DFT results

A ruthenium dopant on a gallium site (Ru$_{Ga}$) in zinc-blende gallium monoarsenide (chemical potentials referenced to the elemental phases) was studied in HSE06 (remark: a hybrid suits this metal reservoir poorly; not checked against measurements), where its formation energy ΔE$_f$ with the Fermi level at the center of the bandgap equals 2.09 eV, its defect charge state q (E$_F$ at midgap) equals 0.00 e, its energy of formation for net charge +1 with the electron chemical potential at the VBM equals 1.50 eV and its energy of formation for net charge 0 with the electron chemical potential at the VBM equals 2.09 eV. Rh on Si's site in Si2ON2 in Cmc21 (with the pure elements as reservoirs) was studied in rev-vdW-DF2 with HSE06 band edges (remark: not converged with the cell's size; not checked against measurements), where its formation energy ΔE$_f$ with the Fermi level at the center of the bandgap equals 7.56 eV and its defect charge state q (E$_F$ at midgap) equals -1 e. The magnesium interstitial (Mg$_{i}$) in diamond (carbon) (chemical potentials referenced to the elemental phases) was studied in rev-vdW-DF2 with HSE06 band edges (remark: a lower state may be missing; not checked against measurements), where its formation energy ΔE$_f$ with the Fermi level at the center of the bandgap equals 17.62 eV and its defect charge state q (E$_F$ at midgap) equals 1 e. Within HSE06, the hydrogen interstitial (H$_{i}$) in fluorite calcium difluoride (chemical potentials referenced to the elemental phases) (remark: not checked against measurements) is found to have a formation energy ΔE$_f$ with the Fermi level at the center of the bandgap of 0.98 eV, a defect charge state q (E$_F$ at midgap) of 1 e, an energy of formation for net charge +1 with the electron chemical potential at the VBM of -3.74 eV and an energy of formation for net charge -1 with the electron chemical potential at the VBM of 8.38 eV. Within r²SCAN+rVV10 with HSE06 band edges, a lanthanum dopant on a zinc site (La$_{Zn}$) in zinc-blende ZnTe (chemical potentials referenced to the elemental phases) (remark: not checked against measurements) is found to have a formation energy ΔE$_f$ with the Fermi level at the center of the bandgap of -0.96 eV and a defect charge state q (E$_F$ at midgap) of 1 e. Within rev-vdW-DF2 with HSE06 band edges, a carbon dopant on an oxygen site (C$_{O}$) in normal spinel magnesium aluminium oxide (chemical potentials referenced to the elemental phases) (remark: not checked against measurements) is found to have a formation energy ΔE$_f$ with the Fermi level at the center of the bandgap of 10.29 eV and a defect charge state q (E$_F$ at midgap) of 0.00 e. Within HSE06, a hafnium dopant on a boron site (Hf$_{B}$) in hexagonal boron nitride (chemical potentials referenced to the elemental phases) (remark: a hybrid suits this metal reservoir poorly; not checked against measurements) is found to have a formation energy ΔE$_f$ with the Fermi level at the center of the bandgap of 3.69 eV, a defect charge state q (E$_F$ at midgap) of 1 e, an energy of formation for net charge +1 with the electron chemical potential at the VBM of 0.93 eV, an energy of formation for net charge 0 with the electron chemical potential at the VBM of 4.81 eV and an energy of formation for net charge -1 with the electron chemical potential at the VBM of 9.52 eV. Within HSE06, the iron interstitial (Fe$_{i}$) in baddeleyite (zirconium(IV) oxide) (chemical potentials referenced to the elemental phases) (remark: a lower state may be missing; a hybrid suits this metal reservoir poorly; not checked against measurements) is found to have a formation energy ΔE$_f$ with the Fermi level at the center of the bandgap of 0.86 eV, a defect charge state q (E$_F$ at midgap) of 2 e, an energy of formation for net charge +4 with the electron chemical potential at the VBM of -6.76 eV, an energy of formation for net charge +3 with the electron chemical potential at the VBM of -6.38 eV, an energy of formation for net charge +2 with the electron chemical potential at the VBM of -4.41 eV and an energy of formation for net charge +1 with the electron chemical potential at the VBM of -0.91 eV. W on Pb's site in Pb2ZrTiO6 in R3m (on the 3a site with 9 O neighbours at a mean 2.77 Å, with the pure elements as reservoirs) was studied in HSE06 (remark: a hybrid suits this metal reservoir poorly; not checked against measurements), where its formation energy ΔE$_f$ with the Fermi level at the center of the bandgap equals -0.30 eV, its defect charge state q (E$_F$ at midgap) equals 4 e, its energy of formation for net charge +4 with the electron chemical potential at the VBM equals -8.16 eV, its energy of formation for net charge +3 with the electron chemical potential at the VBM equals -5.64 eV, its energy of formation for net charge +2 with the electron chemical potential at the VBM equals -2.87 eV and its energy of formation for net charge 0 with the electron chemical potential at the VBM equals 2.92 eV. The zinc interstitial (Zn$_{i}$) in ordered Ge$_{0.25}$Si$_{0.75}$ in P$\bar{4}$m2, tetragonal (ordered alloy, elemental reference states for all atomic chemical potentials) was studied in rev-vdW-DF2 with HSE06 band edges (remark: a lower state may be missing; not checked against measurements), where its formation energy ΔE$_f$ with the Fermi level at the center of the bandgap equals 2.19 eV and its defect charge state q (E$_F$ at midgap) equals 0.00 e. Within HSE06, a potassium atom occupying a titanium lattice site in rutile TiO2 (Δμ_i = 0 for all elements, relative to the elemental phases) (remark: a hybrid suits this metal reservoir poorly; not checked against measurements) is found to have a formation energy ΔE$_f$ with the Fermi level at the center of the bandgap of 9.45 eV, a defect charge state q (E$_F$ at midgap) of -3 e, an energy of formation for net charge +1 with the electron chemical potential at the VBM of 10.81 eV, an energy of formation for net charge -1 with the electron chemical potential at the VBM of 12.12 eV and an energy of formation for net charge -3 with the electron chemical potential at the VBM of 14.57 eV. An antimony dopant on a hafnium site (Sb$_{Hf}$) in ordered Hf$_{0.5}$Zr$_{0.5}$O$_2$ in Cmmm, orthorhombic (chemical potentials referenced to the elemental phases) was studied in r²SCAN with HSE06 band edges (remark: not checked against measurements), where its formation energy ΔE$_f$ with the Fermi level at the center of the bandgap equals 6.77 eV and its defect charge state q (E$_F$ at midgap) equals 1 e.